{"formula": "thorium beryllium carbide (Th2BeC2)", "sg": "I4/mmm", "xc": "r²SCAN", "atomic volume [Å³/atom]": 17.1}
{"formula": "BaAg2Zn3", "sg": "C2/m", "xc": "r²SCAN", "atomic volume [Å³/atom]": 22.2}
{"formula": "intermetallic Ba7PdAg4", "sg": "Cm", "xc": "r²SCAN", "atomic volume [Å³/atom]": 42.2}
{"formula": "intermetallic NiCu4Au3", "sg": "I4/mmm", "xc": "r²SCAN", "atomic volume [Å³/atom]": 13.7}
{"formula": "MgSe (magnesium selenide)", "sg": "P4_2/mnm", "xc": "r2SCAN+rVV10", "atomic volume [Å³/atom]": 27.1}
{"formula": "francium silver hafnium telluride (FrAgHfTe3)", "sg": "P2_1/m", "xc": "r2SCAN+rVV10", "atomic volume [Å³/atom]": 34.5}
{"formula": "sodium iridium cadmium hydride (NaIrCdH6)", "sg": "F-43m", "xc": "r²SCAN", "atomic volume [Å³/atom]": 9.3}
{"formula": "intermetallic Ag3Zn2", "sg": "I4/mmm", "xc": "r²SCAN", "atomic volume [Å³/atom]": 15.9}
{"formula": "As2 Ca1 O8 Rb3", "sg": "C2/m", "xc": "r²SCAN", "atomic volume [Å³/atom]": 17.1}
{"formula": "intermetallic La4Ru2Ag", "sg": "P1", "xc": "r²SCAN", "atomic volume [Å³/atom]": 28.1}
{"formula": "calcium bismuth phosphide (Ca8Bi5P)", "sg": "I-4", "xc": "r2SCAN+rVV10", "atomic volume [Å³/atom]": 30.1}
{"formula": "thallium titanium oxide (Tl2TiO3)", "sg": "Pnma", "xc": "r²SCAN", "atomic volume [Å³/atom]": 19.3}
{"formula": "Ba2Au5Zn5", "sg": "Amm2", "xc": "r²SCAN", "atomic volume [Å³/atom]": 21.1}
{"formula": "rubidium lithium yttrium bromide (RbLi2YBr6)", "sg": "R3", "xc": "r2SCAN+rVV10", "atomic volume [Å³/atom]": 29.3}
{"formula": "yttrium platinum silver germanide (Y2Pt4AgGe3)", "sg": "P-4m2", "xc": "r²SCAN", "atomic volume [Å³/atom]": 18.6}
{"formula": "(H3O)2GeF6·2H2O", "sg": "P21/c", "xc": "r2SCAN+rVV10", "atomic volume [Å³/atom]": 8.9}
{"formula": "silver nickel iron fluoride (AgNiFeF6)", "sg": "P-31c", "xc": "r2SCAN+U", "atomic volume [Å³/atom]": 13.7}
{"formula": "palladium vanadium telluride (PdVTe5)", "sg": "Cmcm", "xc": "r2SCAN+rVV10", "atomic volume [Å³/atom]": 26.7}
{"formula": "intermetallic CaMgInSn", "sg": "Pmmm", "xc": "r²SCAN", "atomic volume [Å³/atom]": 25.0}
{"formula": "Cd1 Ge1 K1 P2", "sg": "P-1", "xc": "r2SCAN+rVV10", "atomic volume [Å³/atom]": 24.3}
{"formula": "Br4 Fe1 H1", "sg": "Cc", "xc": "r2SCAN+U+rVV10", "atomic volume [Å³/atom]": 28.8}
{"formula": "SrAg2In3", "sg": "C2/m", "xc": "r²SCAN", "atomic volume [Å³/atom]": 25.1}
{"formula": "Ag2 As1 Na1 S4", "sg": "I-42m", "xc": "r²SCAN", "atomic volume [Å³/atom]": 23.6}
{"formula": "intermetallic Sc2Rh5In", "sg": "Pbam", "xc": "r²SCAN", "atomic volume [Å³/atom]": 15.6}
{"formula": "intermetallic La2Y2In", "sg": "R-3m", "xc": "r²SCAN", "atomic volume [Å³/atom]": 33.4}
{"formula": "intermetallic CaPdAl3", "sg": "I4mm", "xc": "r²SCAN", "atomic volume [Å³/atom]": 19.6}
{"formula": "scandium zinc oxide (Sc3Zn3O)", "sg": "Fd-3m", "xc": "r²SCAN", "atomic volume [Å³/atom]": 15.3}
{"formula": "intermetallic Mg2Pd3Al5", "sg": "Cmc2_1", "xc": "r²SCAN", "atomic volume [Å³/atom]": 16.4}
{"formula": "As1 Ru1 Sb1", "sg": "P2_1/c", "xc": "r²SCAN", "atomic volume [Å³/atom]": 19.1}
{"formula": "francium tin chloride (FrSn5Cl11)", "sg": "C2/m", "xc": "r2SCAN+rVV10", "atomic volume [Å³/atom]": 29.9}
{"formula": "hafnium tantalum nitride (HfTaN2)", "sg": "Pbcm", "xc": "r²SCAN", "atomic volume [Å³/atom]": 11.1}
{"formula": "Sc4FeRu", "sg": "P4/mmm", "xc": "r²SCAN", "atomic volume [Å³/atom]": 19.6}